{"compound": "BiSnSbTe₄", "space_group": "R3m", "system": "two-dimensional crystal, 2 layers thick", "method": "rev-vdW-DF2", "remark": "doubtful", "ionization energy [eV]": 5.03}
{"compound": "ordered AlP₀.₅As₀.₅", "space_group": "P3m1", "system": "(112̄0) slab, 5.9 Å thick film", "method": "r²SCAN", "ionization energy [eV]": 5.81}
{"compound": "Cu₂OSe", "space_group": "C2", "system": "S_Se defect, 1/8 substitution", "method": "LDA", "lattice constant a [Å]": 4.429, "lattice constant b [Å]": 4.419, "lattice constant c [Å]": 5.732, "mean distance from the doped site to its 4 nearest neighbours [Å]": 2.222, "change in volume per atom [%]": -0.969}
{"compound": "ordered Cd₀.₈Hg₀.₂Te", "space_group": "Imm2", "method": "r²SCAN", "formation energy [eV/atom]": -0.49}
{"compound": "Ni2AsBi", "space_group": "P-6m2", "system": "(11-20) surface, 7.6 Å film", "method": "PBEsol", "density of states within about 0.2 eV of the Fermi level [states/eV per atom]": 0.636}
{"compound": "rutile HfO₂", "system": "(001) slab, 8.0 Å thick film", "method": "HSE06", "electron affinity [eV]": 1.72, "experiment": "HfO2 (phase not stated): electron affinity 2.7 eV"}
{"compound": "FeNiB2", "space_group": "Pmn21", "method": "RPBE", "remark": "doubtful: it includes the strain energy of another functional's geometry", "formation energy [eV/atom]": -0.29}
{"compound": "GaBNP", "space_group": "P6̄m2", "system": "C_N defect, 1/9 substitution", "method": "PBE+D3(BJ)", "net spin moment of the cell [μB]": 0.999, "largest spin moment on one atom [μB]": 0.335}
{"compound": "orthorhombic Al₆Mn", "method": "PBE", "density of states within about 0.4 eV of the Fermi level [states/eV per atom]": 0.331}
{"compound": "Al₂CuCoRu₂", "space_group": "Cmmm", "system": "(100) slab, 6.2 Å thick film", "method": "WC", "net magnetic moment [μB/atom]": 0.33}
{"compound": "SnPt₂Mn₂Sb", "space_group": "R3m", "system": "Cr_Mn defect (site 1 of 2), Cr doping level: 12.5%", "method": "PBE", "density of states within about 0.4 eV of the Fermi level [states/eV per atom]": 0.443, "spin polarisation near the Fermi level [%]": 18.49, "net spin moment of the cell [μB]": 29.05, "largest spin moment on one atom [μB]": 3.916}
{"compound": "IrCo6", "space_group": "R-3", "method": "PBEsol", "density of states within about 0.2 eV of the Fermi level [states/eV per atom]": 1.477, "spin polarisation near the Fermi level [%]": -30.13, "largest spin moment on one atom [μB]": 1.515}